With rMS-RPBEl, we obtain for V3Te4Se2 in Cm an electronic DOS in a window of about ±0.4 eV centered on the Fermi energy of 0.578 states/eV per atom. Calculations on C-site P (site 2 of 2) in Ti8C3N4 in C2/m (1 out of 6) with MS0 yield an electronic DOS in a window of about ±0.4 eV centered on the Fermi energy of 0.356 states/eV per atom. Calculations on Pd2CuIn in P3m1 with LDA yield an electronic DOS in a window of about ±0.4 eV centered on the Fermi energy of 0.558 states/eV per atom. Calculations on AuSn3Sb in P21/c with r2SCAN yield an electronic DOS in a window of about ±0.4 eV centered on the Fermi energy of 0.376 states/eV per atom. Calculations on Ti-site Zr (11-fold site) in titanium silicide Ti2Si3 in Fmmm (1 out of 12) with r²SCAN+SOC yield an electronic DOS in a window of about ±0.4 eV centered on the Fermi energy of 0.320 states/eV per atom. With HISS, we obtain for a neutral Mg-on-Ca antisite in Ba-Ca-Mg-Zn compound BaCaMgZn in F-43m (supercell size: 32 atoms) an electronic DOS in a window of about ±0.4 eV centered on the Fermi energy of 0.727 states/eV per atom. Calculations on a neutral Ag-on-Mo antisite in a sheet of silver molybdenum bromide Ag2MoBr6 (supercell size: 36 atoms) with HSE06 yield an electronic DOS in a window of about ±0.4 eV centered on the Fermi energy of 0.213 states/eV per atom, a spin polarization near the Fermi level of 87.41 %, a net spin magnetisation per cell of 3 Bohr magnetons and a maximum local spin moment of 1.863 Bohr magnetons. With BEEF-vdW, we obtain for the indium selenide In3Se4 in R-3m an electronic DOS in a window of about ±0.4 eV centered on the Fermi energy of 0.232 states/eV per atom. Calculations on a neutral missing O atom in yttrium indium oxide Y3InO in P6_3/mmc (supercell size: 30 atoms) with PBEsol yield an electronic DOS in a window of about ±0.4 eV centered on the Fermi energy of 0.879 states/eV per atom. Calculations on SnGe5 in Pmm2 with vdW-DF3-opt1 yield an electronic DOS in a window of about ±0.4 eV centered on the Fermi energy of 0.073 states/eV per atom. Calculations on As substituting for N (site 3 of 7) in Ga6Al2N7P in P3m1 (3.57% As) with rev-vdW-DF2 yield an electronic DOS in a window of about ±0.4 eV centered on the Fermi energy of 0.042 states/eV per atom. Calculations on the Ti-Au-Cu compound TiAuCu2 in Fm-3m with OFR2 yield an electronic DOS in a window of about ±0.4 eV centered on the Fermi energy of 0.596 states/eV per atom. Calculations on W-site Mo in titanium tungsten niobium selenide TiW2NbSe8 in P-6m2 (1 out of 8) with OFR2 (remark: doubtful: the cells may differ in a second way, such as a distortion that only some of them made, so their differences needn't come from the stated change) yield an electronic DOS in a window of about ±0.4 eV centered on the Fermi energy of 0.339 states/eV per atom. Calculations on the cobalt lead silicide Co11PbSi4 in Pm-3m with LDA yield an electronic DOS in a window of about ±0.4 eV centered on the Fermi energy of 1.252 states/eV per atom, a spin polarization near the Fermi level of -50.02 %, an elastic stiffness c11 of 206.1 GPa, an elastic stiffness c12 of 242.7 GPa, an elastic stiffness c44 of 71.03 GPa and a highest phonon frequency at q = 0 for the cell used in the calculation of 379.5 1/cm. With r²SCAN+D3(BJ), we obtain for S-site O in 1T-TaS2 (dopant: O, 5.56%) (remark: doubtful: the cells may differ in a second way, such as a distortion that only some of them made, so their differences needn't come from the stated change) an electronic DOS in a window of about ±0.4 eV centered on the Fermi energy of 0.377 states/eV per atom. With PBEsol, we obtain for the zirconium germanide Zr5Ge3 in P6_3/mcm an electronic DOS in a window of about ±0.4 eV centered on the Fermi energy of 0.539 states/eV per atom. Calculations on the zirconium molybdenum nitride Zr3Mo3N4 in R32 with PBEsol yield an electronic DOS in a window of about ±0.4 eV centered on the Fermi energy of 0.498 states/eV per atom. Calculations on a neutral missing O atom in uranium vanadium oxide UV2O6 in P-31m (supercell size: 27 atoms) with r2SCAN (remark: doubtful) yield an electronic DOS in a window of about ±0.4 eV centered on the Fermi energy of 0.421 states/eV per atom and a spin polarization near the Fermi level of 99.90 %. With HISS, we obtain for C-site B in titanium platinum carbide Ti3PtC2 in P6_3/mmc (1 out of 16) an electronic DOS in a window of about ±0.4 eV centered on the Fermi energy of 0.350 states/eV per atom. Calculations on V2ZnHg3Ga2 in Fmmm with r2SCAN yield an electronic DOS in a window of about ±0.4 eV centered on the Fermi energy of 0.512 states/eV per atom, a Hill shear modulus of 49.44 GPa, a Young's modulus E in the Hill approximation of 130.1 GPa, a mixing energy relative to VZn2Ga and VHg2Ga in the P4/mmm structure of 32.06 meV atom⁻¹, a Voigt-Reuss-Hill Poisson ratio ν_VRH of 0.316 and a polycrystalline P-wave velocity of 4.033 km s⁻¹. With PBEsol, we obtain for fluorite-type Sn2Pt (remark: doubtful) an electronic DOS in a window of about ±0.4 eV centered on the Fermi energy of 0.425 states/eV per atom. With r²SCAN+SOC, we obtain for CuBa2GeSi2 in Fmmm an electronic DOS in a window of about ±0.4 eV centered on the Fermi energy of 0.301 states/eV per atom. Calculations on the Y-Cu-Zn compound YCu2Zn in Pnma with OFR2 yield an electronic DOS in a window of about ±0.4 eV centered on the Fermi energy of 0.529 states/eV per atom. Calculations on Ta-site Nb in Ta-Cu-Ga compound TaCuGa2 in P4/mmm (1 out of 8) with PBEsol yield an electronic DOS in a window of about ±0.4 eV centered on the Fermi energy of 0.237 states/eV per atom.